First-principles data

Calculations on cobalt at the silicon position in 4H-SiC (4H polytype, Si(h) site, q = +1, no phonon-carrier scattering, defect concentration 1×10²⁰ cm⁻³, directionally averaged) with HSE06 (partly with r2SCAN force constants) + T-matrix and Boltzmann transport (remark: the same calculation in r2SCAN missed its lab check on dopants that give free carriers; the defect's scattering is probably a little low; from a small supercell, whose images affect the defect strongly) yield a k$_{L}$ (T = 200 K) of 452 W/mK, a k$_{L}$ (T = 400 K) of 178 W/mK and a k$_{L}$ (T = 600 K) of 117 W/mK.

Calculations on interstitial chromium in cubic diamond (C) (with 1 × 10²⁰ cm⁻³ of charge-neutral defects) with PBEsol (partly with r2SCAN force constants) + T-matrix and Boltzmann transport (remark: the same calculation in r2SCAN missed its lab check; from a small supercell, whose images affect the defect strongly; rough, as a distortion around the defect is nearly unstable) yield a k$_{L}$ (T = 200 K) of 305 W/mK, a k$_{L}$ (T = 400 K) of 256 W/mK and a k$_{L}$ (T = 600 K) of 258 W/mK.

With PBEsol (partly with r2SCAN force constants) + T-matrix and Boltzmann transport, we obtain for indium at the beryllium position in wurtzite BeO (charge state -1, free-carrier scattering neglected, defect concentration 1 × 10²⁰ cm⁻³, directionally averaged) (remark: the same calculation in r2SCAN missed its lab check on dopants that give free carriers; the defect's scattering is probably a little low; from a small supercell, whose images affect the defect strongly) a k$_{L}$ (T = 200 K) of 126 W/mK, a k$_{L}$ (T = 400 K) of 96.4 W/mK and a k$_{L}$ (T = 600 K) of 76.0 W/mK.

With PBEsol (partly with r2SCAN force constants) + T-matrix and Boltzmann transport, we obtain for tin at the zinc position in B4 ZnO (charge state +2, free-carrier scattering neglected, defect concentration 1 × 10²⁰ cm⁻³, directionally averaged) (remark: the same calculation in r2SCAN missed its lab check on dopants that give free carriers; the defect's scattering is probably a little low; the change in the bonds probably reaches beyond the atoms calculated) a k$_{L}$ (T = 200 K) of 47.8 W/mK, a k$_{L}$ (T = 400 K) of 24.1 W/mK and a k$_{L}$ (T = 600 K) of 15.6 W/mK.

Calculations on interstitial aluminum in Ge-I (1×10²⁰ cm⁻³ of defects in the +1 charge state, neglecting phonon-carrier scattering) with r2SCAN + T-matrix and Boltzmann transport (remark: this method missed its lab check on dopants that give free carriers) yield a k$_{L}$ (T = 200 K) of 58.1 W/mK, a k$_{L}$ (T = 400 K) of 31.1 W/mK and a k$_{L}$ (T = 600 K) of 21.6 W/mK.

Calculations on zirconium at the aluminum position in zincblende AlAs (1×10²⁰ cm⁻³ of defects in the +1 charge state, neglecting phonon-carrier scattering) with r2SCAN + T-matrix and Boltzmann transport (remark: this method missed its lab check on dopants that give free carriers; the defect's scattering is probably a little low) yield a k$_{L}$ (T = 200 K) of 44.4 W/mK, a k$_{L}$ (T = 400 K) of 26.7 W/mK and a k$_{L}$ (T = 600 K) of 19.5 W/mK.

With PBEsol (partly with r2SCAN force constants) + T-matrix and Boltzmann transport, we obtain for indium at the gallium position in corundum-type Ga$_{2}$O$_{3}$ (defect charge q = 0, n$_{def}$ = 1 × 10^20 cm^-3, orientation-averaged) (remark: the same calculation in r2SCAN missed its lab check) a k$_{L}$ (T = 200 K) of 24.1 W/mK, a k$_{L}$ (T = 400 K) of 10.5 W/mK and a k$_{L}$ (T = 600 K) of 6.90 W/mK.

Calculations on carbon at the arsenic position in ZB InAs (1×10²⁰ cm⁻³ of defects in the -1 charge state, neglecting phonon-carrier scattering) with r2SCAN + T-matrix and Boltzmann transport (remark: this method missed its lab check on dopants that give free carriers; the defect's scattering is probably a little low; the host's gap nearly or wholly closes in this functional) yield a k$_{L}$ (T = 200 K) of 26.4 W/mK, a k$_{L}$ (T = 400 K) of 13.4 W/mK and a k$_{L}$ (T = 600 K) of 8.58 W/mK.

With PBEsol (partly with r2SCAN force constants) + T-matrix and Boltzmann transport, we obtain for interstitial sodium in c-Si (1×10²⁰ cm⁻³ of defects in the +1 charge state, neglecting phonon-carrier scattering) (remark: the same calculation in r2SCAN missed its lab check on dopants that give free carriers) a k$_{L}$ (T = 200 K) of 154 W/mK, a k$_{L}$ (T = 400 K) of 69.3 W/mK and a k$_{L}$ (T = 600 K) of 45.4 W/mK.

With r2SCAN + T-matrix and Boltzmann transport, we obtain for interstitial phosphorus in zincblende GeSi (F$\bar{4}$3m) (ordered model, q = +1, n$_{def}$ = 1×10²⁰ cm⁻³, without phonon-carrier scattering) (remark: this method missed its lab check on dopants that give free carriers; the real, disordered material conducts heat much less well; rough, as an atom is too loosely held to be harmonic) a k$_{L}$ (T = 200 K) of 74.8 W/mK, a k$_{L}$ (T = 400 K) of 41.9 W/mK and a k$_{L}$ (T = 600 K) of 31.2 W/mK.

Calculations on magnesium at the zinc position in ZnInGaO$_{4}$ (R3m) (ordered structure, neutral defects, concentration 1 × 10²⁰ cm⁻³, directionally averaged) with PBEsol (partly with r2SCAN force constants) + T-matrix and Boltzmann transport (remark: the same calculation in r2SCAN missed its lab check; the real, disordered material conducts heat much less well) yield a k$_{L}$ (T = 200 K) of 37.5 W/mK, a k$_{L}$ (T = 400 K) of 15.5 W/mK and a k$_{L}$ (T = 600 K) of 9.73 W/mK.

Calculations on zinc-blende GaAs (F-43m) with PBEsol (partly with r2SCAN force constants) + Boltzmann transport (3- and 4-phonon and isotope scattering) (remark: only informally compared with measurements) yield a k$_{L}$ (T = 200 K) of 59.3 W/mK, a k$_{L}$ (T = 300 K) of 35.9 W/mK, a k$_{L}$ (T = 400 K) of 25.5 W/mK and a k$_{L}$ (T = 600 K) of 15.6 W/mK. Measurements on GaAs (F-43m) find a thermal conductivity of 0.46 W/(cm K) (300 K).

With PBEsol (partly with r2SCAN force constants) + T-matrix and Boltzmann transport, we obtain for interstitial magnesium in corundum (Al$_{2}$O$_{3}$) (charge state +2, free-carrier scattering neglected, defect concentration 1 × 10²⁰ cm⁻³, directionally averaged) (remark: the same calculation in r2SCAN missed its lab check on dopants that give free carriers; the defect's scattering is probably a little low) a k$_{L}$ (T = 200 K) of 52.0 W/mK, a k$_{L}$ (T = 400 K) of 21.7 W/mK and a k$_{L}$ (T = 600 K) of 14.5 W/mK.

With PBEsol (partly with r2SCAN force constants) + T-matrix and Boltzmann transport, we obtain for antimony at the phosphorus position in zincblende GaP (F$\bar{4}$3m) (with 1 × 10²⁰ cm⁻³ of charge-neutral defects) (remark: the same calculation in r2SCAN missed its lab check) a k$_{L}$ (T = 200 K) of 56.0 W/mK, a k$_{L}$ (T = 400 K) of 30.3 W/mK and a k$_{L}$ (T = 600 K) of 21.1 W/mK.

Calculations on Fe on Sn's site in rutile SnO2 (P42/mnm) (charge +1, 3 unpaired electrons, no free-carrier scattering, 1e20 defects/cm³, averaged over directions) with HSE06 (partly with r2SCAN force constants) + T-matrix and Boltzmann transport (remark: the same calculation in r2SCAN missed its lab check on dopants that give free carriers; the defect's scattering is probably a little low; leaves out scattering by the defect's spin or reorientation; the change in the bonds probably reaches beyond the atoms calculated) yield a k$_{L}$ (T = 200 K) of 58.3 W/mK, a k$_{L}$ (T = 400 K) of 28.4 W/mK and a k$_{L}$ (T = 600 K) of 18.8 W/mK.

With r2SCAN + T-matrix and Boltzmann transport, we obtain for cobalt at the gallium position in wurtzite GaN (P6$_{3}$mc) (q = -1, S = 3/2, n$_{def}$ = 1×10²⁰ cm⁻³, without phonon–carrier scattering, orientational average) (remark: this method missed its lab check on dopants that give free carriers; the defect's scattering is probably a little low; leaves out scattering by the defect's spin or reorientation) a k$_{L}$ (T = 200 K) of 300 W/mK, a k$_{L}$ (T = 400 K) of 140 W/mK and a k$_{L}$ (T = 600 K) of 92.1 W/mK.

With PBEsol (partly with r2SCAN force constants) + T-matrix and Boltzmann transport, we obtain for yttrium at the aluminum position in zincblende AlP (F$\bar{4}$3m) (with 1 × 10²⁰ cm⁻³ of charge-neutral defects) (remark: the same calculation in r2SCAN missed its lab check; from a small supercell, whose images affect the defect strongly) a k$_{L}$ (T = 200 K) of 49.7 W/mK, a k$_{L}$ (T = 400 K) of 28.3 W/mK and a k$_{L}$ (T = 600 K) of 19.9 W/mK.

Calculations on aluminum at the germanium position in rutile GeO$_{2}$ (charge state -1, free-carrier scattering neglected, defect concentration 1 × 10²⁰ cm⁻³, directionally averaged) with PBEsol (partly with r2SCAN force constants) + T-matrix and Boltzmann transport (remark: the same calculation in r2SCAN missed its lab check on dopants that give free carriers; the defect's scattering is probably a little low) yield a k$_{L}$ (T = 200 K) of 70.1 W/mK, a k$_{L}$ (T = 400 K) of 29.6 W/mK and a k$_{L}$ (T = 600 K) of 18.8 W/mK.

Calculations on Er on In's site in zinc-blende InP (F-43m) (neutral, 1e20 defects/cm³) with PBEsol (partly with r2SCAN force constants) + T-matrix and Boltzmann transport (remark: the same calculation in r2SCAN missed its lab check) yield a k$_{L}$ (T = 200 K) of 28.8 W/mK, a k$_{L}$ (T = 400 K) of 15.9 W/mK and a k$_{L}$ (T = 600 K) of 10.7 W/mK.

Calculations on P on B's site in cubic BAs (F-43m) (charge +1, 1 unpaired electron, no free-carrier scattering, 1e20 defects/cm³) with r2SCAN + T-matrix and Boltzmann transport (remark: this method missed its lab check on dopants that give free carriers; leaves out scattering by the defect's spin or reorientation; rough, as its electronic state depends on the k-points) yield a k$_{L}$ (T = 200 K) of 141 W/mK, a k$_{L}$ (T = 400 K) of 105 W/mK and a k$_{L}$ (T = 600 K) of 87.6 W/mK.

Calculations on sodium at the hafnium position in monoclinic HfO$_{2}$ (charge state -3, free-carrier scattering neglected, defect concentration 1 × 10²⁰ cm⁻³, directionally averaged) with HSE06 (partly with r2SCAN force constants) + T-matrix and Boltzmann transport (remark: the same calculation in r2SCAN missed its lab check on dopants that give free carriers; the defect's scattering is probably a little low; the host's anharmonic force constants fit less well than usual) yield a k$_{L}$ (T = 200 K) of 15.0 W/mK, a k$_{L}$ (T = 400 K) of 8.08 W/mK and a k$_{L}$ (T = 600 K) of 5.72 W/mK.

With PBEsol (partly with r2SCAN force constants) + T-matrix and Boltzmann transport, we obtain for tin at the silicon position in β-Si$_{3}$N$_{4}$ (P6$_{3}$/m) (defect charge -2, off-center Sn resembling an interstitial next to a vacancy, scattering by free carriers excluded, 1e20 defects per cm³, mean over crystal directions) (remark: the same calculation in r2SCAN missed its lab check on dopants that give free carriers; the defect's scattering is probably a little low; this method makes the pure crystal's conductivity far too high) a k$_{L}$ (T = 200 K) of 68.5 W/mK, a k$_{L}$ (T = 400 K) of 44.6 W/mK and a k$_{L}$ (T = 600 K) of 34.1 W/mK.

Calculations on phosphorus at the boron position in BN (F$\bar{4}$3m) (with 1 × 10²⁰ cm⁻³ of charge-neutral defects) with PBEsol (partly with r2SCAN force constants) + T-matrix and Boltzmann transport (remark: the same calculation in r2SCAN missed its lab check; from a small supercell, whose images affect the defect strongly) yield a k$_{L}$ (T = 200 K) of 659 W/mK, a k$_{L}$ (T = 400 K) of 301 W/mK and a k$_{L}$ (T = 600 K) of 249 W/mK.

With HSE06 (partly with r2SCAN force constants) + T-matrix and Boltzmann transport, we obtain for the In vacancy in bixbyite In$_{2}$O$_{3}$ (Ia$\bar{3}$) (indium site of S$_{6}$ point symmetry, charge q = -3, scattering from mobile carriers omitted, [defect] = 1 × 10²⁶ m⁻³) (remark: the same calculation in r2SCAN missed its lab check on dopants that give free carriers; the defect's scattering is probably a little low; a lower structure may have been missed; this charge state may not be the stable one) a k$_{L}$ (T = 200 K) of 13.1 W/mK, a k$_{L}$ (T = 400 K) of 7.21 W/mK and a k$_{L}$ (T = 600 K) of 5.25 W/mK.